{"compound": "PbTe3", "space_group": "P4/mmm", "system": "interstitial C", "method": "r²SCAN+rVV10", "Eb of one added C atom [eV]": -3.34, "volume change on inserting one C atom [Å³]": 90.6, "change in total magnetization of the cell upon insertion of one C atom [μ_B]": 0.00}
{"compound": "Ti3SiN2", "space_group": "P63/mmc, No. 194", "system": "C at an interstitial site", "method": "r2SCAN", "Eb of one added C atom [eV]": -0.89, "volume change on inserting one C atom [Å³]": 7.3, "change in total magnetization of the cell upon insertion of one C atom [μ_B]": 0.00}
{"compound": "Ga41Mo8", "space_group": "R-3, No. 148", "system": "C at an interstitial site", "method": "r2SCAN", "Eb of one added C atom [eV]": -1.62, "volume change on inserting one C atom [Å³]": 19.8, "change in total magnetization of the cell upon insertion of one C atom [μ_B]": 0.00}
{"compound": "ordered ZnTe0.25Se0.75", "space_group": "R3m, No. 160", "system": "C at an interstitial site", "method": "r²SCAN+rVV10", "remark": "with the framework broken", "Eb of one added C atom [eV]": -5.16}
{"compound": "IrScO4", "space_group": "P21/c, No. 14", "system": "C at an interstitial site", "method": "r2SCAN", "remark": "may include the filling of a band, with the framework broken", "Eb of one added C atom [eV]": -0.07}
{"compound": "Nb2Te3", "space_group": "C2/m, No. 12", "system": "C at an interstitial site", "method": "r²SCAN+rVV10", "Eb of one added C atom [eV]": -2.03, "volume change on inserting one C atom [Å³]": 15.6, "change in total magnetization of the cell upon insertion of one C atom [μ_B]": 0.00}
{"compound": "Ni2ErB", "space_group": "P6222, No. 180", "system": "C at an interstitial site", "method": "r2SCAN", "remark": "4f moments left out", "Eb of one added C atom [eV]": -1.01, "volume change on inserting one C atom [Å³]": 6.9, "change in total magnetization of the cell upon insertion of one C atom [μ_B]": 0.00}
{"compound": "Zn3Mo3N", "space_group": "Fd-3m, No. 227", "system": "C at an interstitial site", "method": "r2SCAN", "Eb of one added C atom [eV]": -1.19, "volume change on inserting one C atom [Å³]": 7.1, "change in total magnetization of the cell upon insertion of one C atom [μ_B]": 0.00}
{"compound": "AgPd9Ta2", "space_group": "I4/mmm, No. 139", "system": "C at an interstitial site", "method": "r2SCAN", "Eb of one added C atom [eV]": -1.35, "volume change on inserting one C atom [Å³]": 8.5, "change in total magnetization of the cell upon insertion of one C atom [μ_B]": 0.00}
{"compound": "Fe5B2", "space_group": "Cmmm, No. 65", "system": "C at an interstitial site", "method": "r2SCAN", "Eb of one added C atom [eV]": -1.29, "volume change on inserting one C atom [Å³]": 7.9, "change in total magnetization of the cell upon insertion of one C atom [μ_B]": 0.03}
{"compound": "Pt2Cr", "space_group": "Cmmm, No. 65", "system": "C at an interstitial site", "method": "r2SCAN", "Eb of one added C atom [eV]": -2.19, "volume change on inserting one C atom [Å³]": 7.3, "change in total magnetization of the cell upon insertion of one C atom [μ_B]": 0.95}
{"compound": "CdZn4Te4S", "space_group": "Imm2", "system": "interstitial C", "method": "r²SCAN+rVV10", "Eb of one added C atom [eV]": -4.67, "volume change on inserting one C atom [Å³]": 18.1, "change in total magnetization of the cell upon insertion of one C atom [μ_B]": 2}